Calculated properties

1. amorphous Ga28Te66Se6: r2SCAN+rVV10 (remark: a learned potential made the glass; this method failed its lab check; its conductivities tend to be low) Allen-Feldman thermal conductivity (600 K) 0.133 W/(m K)
2. amorphous Zn₀.₇₉Al₀.₂₁O₁.₁: r2SCAN+rVV10 (remark: a learned potential made the glass; this method failed its lab check; its conductivities tend to be low) Allen-Feldman thermal conductivity (100 K) 0.441 W/(m K), Allen-Feldman thermal conductivity (150 K) 0.567 W/(m K), Allen-Feldman thermal conductivity (200 K) 0.651 W/(m K), Allen-Feldman thermal conductivity (250 K) 0.710 W/(m K), Allen-Feldman thermal conductivity (400 K) 0.800 W/(m K), Allen-Feldman thermal conductivity (500 K) 0.827 W/(m K)
3. amorphous Ti₀.₈₂Al₀.₁₈O₁.₉₁: r2SCAN+rVV10 (remark: a learned potential made the glass; this method failed its lab check; its conductivities tend to be low) Allen-Feldman thermal conductivity (100 K) 0.527 W/(m K), Allen-Feldman thermal conductivity (150 K) 0.794 W/(m K), Allen-Feldman thermal conductivity (200 K) 0.991 W/(m K), Allen-Feldman thermal conductivity (250 K) 1.13 W/(m K), Allen-Feldman thermal conductivity (400 K) 1.36 W/(m K), Allen-Feldman thermal conductivity (500 K) 1.44 W/(m K)
4. amorphous Te₀.₅Se₀.₃₉As₀.₁₁: r2SCAN+rVV10 (remark: a learned potential made the glass; this method failed its lab check; its conductivities tend to be low) Allen-Feldman thermal conductivity (600 K) 0.140 W/(m K)
5. amorphous Hf₀.₅₆Ti₀.₄₄Ox: r2SCAN+rVV10 (remark: a learned potential made the glass; this method failed its lab check; its conductivities tend to be low) Allen-Feldman thermal conductivity (600 K) 1.07 W/(m K)
6. amorphous Zn₀.₆₉In₀.₂Ga₀.₀₆Si₀.₀₅O₁.₁₈: r2SCAN+rVV10 (remark: a learned potential made the glass; this method failed its lab check; its conductivities tend to be low) Allen-Feldman thermal conductivity (600 K) 0.816 W/(m K)
7. amorphous Ta₀.₇₅Ti₀.₁₅Ba₀.₁O₂.₂₇: r2SCAN+rVV10 (remark: a learned potential made the glass; this method failed its lab check; its conductivities tend to be low) Allen-Feldman thermal conductivity (600 K) 0.790 W/(m K)
8. amorphous silicon strontium oxynitride (Sr/(Si+Sr) = 0.19, N/(N+O) = 0.38): r2SCAN+rVV10 (remark: a learned potential made the glass; this method failed its lab check; its conductivities tend to be low) Allen-Feldman thermal conductivity (600 K) 1.05 W/(m K)
9. amorphous Al₀.₅₉Sr₀.₃₁Si₀.₁O₁.₄: r2SCAN+rVV10 (remark: a learned potential made the glass; this method failed its lab check; its conductivities tend to be low) Allen-Feldman thermal conductivity (600 K) 0.965 W/(m K)
10. amorphous O-Li-Ta (20 at.% Li and 20 at.% Ta, balance O): r2SCAN+rVV10 (remark: a learned potential made the glass; this method failed its lab check; its conductivities tend to be low) Allen-Feldman thermal conductivity (100 K) 0.344 W/(m K), Allen-Feldman thermal conductivity (150 K) 0.487 W/(m K), Allen-Feldman thermal conductivity (200 K) 0.592 W/(m K), Allen-Feldman thermal conductivity (250 K) 0.668 W/(m K), Allen-Feldman thermal conductivity (400 K) 0.794 W/(m K), Allen-Feldman thermal conductivity (500 K) 0.834 W/(m K)
11. amorphous Al68Mg22Si10 oxide: r2SCAN+rVV10 (remark: a learned potential made the glass; this method failed its lab check; its conductivities tend to be low) Allen-Feldman thermal conductivity (600 K) 1.73 W/(m K)
12. amorphous Ta51Si35Hf14 oxide: r2SCAN+rVV10 (remark: a learned potential made the glass; the cells have voids; this method failed its lab check; its conductivities tend to be low) Allen-Feldman thermal conductivity (100 K) 0.325 W/(m K), Allen-Feldman thermal conductivity (150 K) 0.428 W/(m K), Allen-Feldman thermal conductivity (200 K) 0.501 W/(m K), Allen-Feldman thermal conductivity (250 K) 0.555 W/(m K), Allen-Feldman thermal conductivity (400 K) 0.655 W/(m K), Allen-Feldman thermal conductivity (500 K) 0.692 W/(m K)
13. amorphous Se₀.₃₆Si₀.₃₅Ge₀.₂₉: r2SCAN+rVV10 (remark: a learned potential made the glass; this method failed its lab check; its conductivities tend to be low) Allen-Feldman thermal conductivity (100 K) 0.201 W/(m K), Allen-Feldman thermal conductivity (150 K) 0.223 W/(m K), Allen-Feldman thermal conductivity (200 K) 0.234 W/(m K), Allen-Feldman thermal conductivity (250 K) 0.240 W/(m K), Allen-Feldman thermal conductivity (400 K) 0.247 W/(m K), Allen-Feldman thermal conductivity (500 K) 0.248 W/(m K)
14. amorphous B₀.₆₁P₀.₂₂Ca₀.₁₇O₁.₆₄: r2SCAN+rVV10 (remark: a learned potential made the glass; this method failed its lab check; its conductivities tend to be low) Allen-Feldman thermal conductivity (600 K) 0.850 W/(m K)
15. amorphous Si-N-B (30 at.% N and 29 at.% B, balance Si, 2.800 g/cm3): r2SCAN+rVV10 (remark: a learned potential made the glass; this method failed its lab check; its conductivities tend to be low) Allen-Feldman thermal conductivity (600 K) 1.19 W/(m K)
16. amorphous Hf74Si19Al7 oxynitride with 48% N: r2SCAN+rVV10 (remark: a learned potential made the glass; this method failed its lab check; its conductivities tend to be low) Allen-Feldman thermal conductivity (600 K) 0.884 W/(m K)